Computed values

* HF on the hydroxylated (-111) facet of monoclinic-phase HfO2 bearing both terminal (2.3 nm⁻²) and bridging (2.3 nm⁻²) OH, adsorbed as the whole molecule, 0.76 per square nanometre: r2SCAN+rVV10 (remark: at best metastable, as a reacted form is lower in r2SCAN+rVV10) shortest H-Hf bond length between adsorbate and surface 2.34 angstrom, shortest F-Hf bond length between adsorbate and surface 2.30 angstrom, shortest H-bond distance r(H···O), adsorbate F-H donor 1.55 angstrom, largest change in F-H bond length on adsorption 0.072 angstrom
* hydroxylated (101) face of α-cristobalite (SiO2) bearing 4.9 Q³ silanols per nm², etch step (*O)GeF3 + HF(g) → *OH + GeF4(g) (HF breaking the last Ge-O back bond; once the site has reacted with 2 HF; Ge in place of the reacting Si atom; the site also has a dative bond to *OH), computational cell spanning 1.63 nm² in the surface plane: r2SCAN+rVV10 (remark: the reference surface relaxed to a lower form) computed band gap of the thin slab before the reaction step, including surface states 5.86 eV, computed thin-slab band gap including surface states after the reaction step and removal of any gaseous product 6.61 eV
* 4H-silicon carbide, B_i center, 4H polytype, charge state +2, C_3v symmetry: RPBE at r2SCAN's lattice mean B–C distance (defect B to 3 C neighbours) 1.673 angstrom
* a-InGaZnO4 cooled at a rate of 270 × 10¹² K/s, Ga atom (neighbours O at 1.83, 1.83 and 1.88 Å; nearest metal Zn at 2.83 Å; 1.61 Å from the defect) with the most spin in its sphere at an O vacancy (charge +1; the missing O was bonded to 1 In, 1 Ga and 2 Zn; nearest metals Ga at 1.6 Å, Zn at 2.1 Å, In at 2.3 Å, Zn at 2.7 Å and Ga at 3.4 Å): LAK on r2SCAN geometries (remark: not checked against measurements; a learned potential made the glass; the structure isn't a minimum in HSE06; the isotropic part lacks core polarization; this form is never the stable one in HSE06) ⁶⁹Ga isotropic hyperfine coupling constant 1733 MHz, principal ⁶⁹Ga hyperfine coupling constant of smallest magnitude 1661 MHz, intermediate-magnitude principal value of the ⁶⁹Ga hyperfine tensor 1663 MHz, principal ⁶⁹Ga hyperfine coupling constant of largest magnitude 1875 MHz
* gaseous tricarbonyl(2,3-dimethylbutadiene)ruthenium (Ru(dmbd)(CO)3), C atom (bonded to 2 H, C and Ru; one of 2 alike), single molecule in vacuum: r2SCAN ΔSCF on r2SCAN+rVV10 geometries (remark: its lab check passed, but lacked some of these elements) C 1s XPS binding energy on the vacuum scale with single-line experimental calibration 289.83 eV, C 1s XPS peak shift in binding energy, referenced to C with 4 bonded H neighbours in CH4 vapour -1.02 eV, initial-state contribution to the C 1s core-level shift relative to C bonded to 4 H in gas-phase CH4 0.87 eV, C 1s BE shift due to final-state effects, referenced to C with 4 bonded H neighbors in CH4 vapor -1.89 eV
* pristine Cu(111), bis(ethylcyclopentadienyl)ruthenium adsorbed on a full inhibitor layer of 1-hexyne (bound by BuCCH → C6H9* + ½ H2; 6.1 per nm²), less one molecule per cell,, cell footprint 1.48 nm², gas pressure set to 10 Pa: transition-state theory on r2SCAN+rVV10 (remark: not checked against measurements; with estimated vibrations) log10 θ_eq of the intact molecule at 250 °C, neglecting reactions -8.1
* gaseous Ni(MeCp), name: (methylcyclopentadienyl)nickel: PBE0-D3(BJ)//ωB97X-D3(BJ) vertical ionization energy 6.51 eV
* amorphous indium gallium zinc oxide with an atomic ratio of In:Ga:Zn = 2:1:2, O atom (neighbours Ga at 1.84 Å (which has 5 O), Ga at 1.85 Å (4 O), Zn at 2.12 Å (5 O), Zn at 2.29 Å (5 O)), defect-free, melt-quenched sample 4, broadened by 1 eV, energy scale aligned to the experimental peak of ZnO: r2SCAN with a full core hole (remark: such values missed their lab check; a learned potential made the glass) O K-edge XANES onset energy at σ = 0.25 Mb 532.97 eV, centre of gravity of the oxygen K-edge X-ray absorption spectrum over 528–548 eV 538.72 eV, O K-edge XAS peak position (1st of 2 peaks) 535.4 eV, E_peak (O K-edge XAS, 2nd of 2 peaks) 537.9 eV
* aqueous conversion of [CeF2(OH)(H2O)2] (distorted trigonal bipyramidal, doublet) to [CeF2(OH)(H2O)] (tetrahedral, doublet), reaction balanced with liquid water: LC-ωPBE-D3(BJ)/SMD//B3LYP-D4 with no outer waters (remark: not checked against measurements) change in standard Gibbs free energy at 25 °C 0.3 kJ/mol
* c-boron nitride, P_N center, N_defect = 1E+20 cm-3, zero defect charge: HSE06 (partly with r2SCAN force constants) + T-matrix and Boltzmann transport (remark: the same calculation in r2SCAN missed its lab check) k_L (T = 200 K) 1150 W m-1 K-1, k_L (T = 400 K) 421 W m-1 K-1, k_L (T = 600 K) 320 W m-1 K-1
* CH3O(a) → HCHO(a) + H(a) on CoAl(110)-Al/Co: harmonic transition-state theory on rev-vdW-DF2 (remark: this method missed its lab check on barriers) log10 of the forward rate coefficient in s⁻¹ at 200 °C 5.8, log10 of the forward rate coefficient in s⁻¹ at 300 °C 7.0, log10 of the forward rate coefficient in s⁻¹ at 400 °C 7.9, log10(k_rev/s⁻¹) at 300 °C, per site at unit coverages 4.4
* pristine Ru(0001), tetrakis(dimethylamido)hafnium adsorbed on a full inhibitor layer of HCOOH (bound by HCOOH → CHO2* + ½ H2; 7.6 per nm²), cell footprint 1.57 nm²: transition-state theory on rev-vdW-DF2//r2SCAN+rVV10 (remark: not checked against measurements; with estimated vibrations) E_a(molecular desorption, 250 °C) in the Arrhenius rate law 0.69 eV, log10 of the molecular desorption rate constant in s⁻¹ at 150 °C 10.9, log10 of the molecular desorption rate constant in s⁻¹ at 250 °C 12.5
* Pt(111) (clean) vs. a-SiO2 (4.1 OH nm⁻²), initial uptake of tricarbonyl(trimethylenemethane)ruthenium after the inhibitor butanethiol (100 Pa; a full layer wherever it stays), precursor pressure at the surface 10 Pa: transition-state theory on r2SCAN+rVV10 (no better than guessing on published processes) (remark: this method missed its lab check on sticking probabilities; first steps on ideal surfaces, not a film's selectivity; one patch of a glass that a learned potential made; the limits are for a further step that takes 1 s or no time; the reference surface relaxed to a lower form; the slab has a lower form; this approach missed its lab check on selectivity; uptake on Pt(111) may be too low) lower limit of log10 r_uptake(Pt(111)) − log10 r_uptake(SiO2) at 250 °C -31.1, lower limit of log10 r_uptake(Pt(111)) − log10 r_uptake(SiO2) at 350 °C -26.1, upper estimate of log10 of the uptake rate on Pt(111) relative to SiO2 at 250 °C -29.6, upper estimate of log10 of the uptake rate on Pt(111) relative to SiO2 at 350 °C -22.9
* Mo(110)-(2×1) with 0.5 ML of O in threefold hollow sites, surface Mo atom (bonded to O and 10 Mo, and to Cl of the adsorbate; 1.1 Å below the adsorbate-free surface's top heavy atom; one of 4 alike) beside reacted TiCl4 (split into Cl2Ti (on Mo and O) and 2 × Cl (on Mo)), surface concentration Γ = 0.89 nm⁻²: RPBE ΔSCF on r2SCAN+rVV10 geometries (remark: its lab check passed, but had no case like this; other products may be lower) Mo 3d5/2 core-level binding energy relative to E_F (calibrated against one experimental peak) 228.11 eV, molybdenum 3d5/2 core-electron binding energy shift (ΔCEBE) from the same level in the substrate 0.22 eV
* (111)-oriented silicon in which every top surface atom carries one H atom, etch step (*Si)GeH(OH)2 + HCl(g) → *SiH + GeHCl(OH)2(g) (HCl breaking the last Ge-Si back bond), computational cell spanning 1.15 nm² in the surface plane: transition-state theory on rev-vdW-DF2//r2SCAN+rVV10 (remark: r2SCAN+rVV10 missed its lab check on barriers) log10(r/s⁻¹) for barrier crossing per vacant site from the gas at 1 Torr and 25 °C -16.3, log10(r/s⁻¹) for barrier crossing per vacant site from the gas at 1 Torr and 250 °C -8.4, log10(r/s⁻¹) for barrier crossing per vacant site from the gas at 1 Torr and 600 °C -4.1, common logarithm of the rate coefficient in s⁻¹ for crossing the barrier from the adsorbed state at 25 °C -12.2, common logarithm of the rate coefficient in s⁻¹ for crossing the barrier from the adsorbed state at 250 °C -1.7, common logarithm of the rate coefficient in s⁻¹ for crossing the barrier from the adsorbed state at 600 °C 3.8
* alpha-gallium(III) oxide (R-3c), Ti_i center: r2SCAN with HSE06 band edges (remark: a lower state may be missing; the guest may have taken a host atom's site; a further charge may be stable) maximum stable charge state, q_max 4 e